[r²SCAN+rVV10] CuAl2-type diiron boride(101) slab, 6.4 Å slab: near-Fermi-level density of states (DOS, window half-width ≈ 0.2 eV) = 0.408 states/eV per atom, spin polarization near the Fermi level = -25.62 %, largest atomic spin magnetic moment = 2.801 μB
[LAK] R8 silicon(101̄1) slab, 15.1 Å thick hydrogen-passivated film (remark: doubtful: it includes the strain energy of another functional's geometry): E_surf with the bulk solid and H₂ molecules as reference states = -0.128 J/m²
[PBE+D3(BJ)] SSeTi (P3̄m1), P dopant on a S site, substituted fraction x = 1/8: unit cell dimension a = 3.409 Å, c-axis lattice parameter = 11.28 Å, mean distance between the dopant and its 3 nearest neighbours = 2.450 Å, lattice volume change on a per-atom basis = -1.127 %
[DFT (LDA)] BrIn₂P (Pmn2₁) (remark: doubtful: the k-points may have missed a band edge, or a crossing of bands): calculated Eg (direct) = 0.858 eV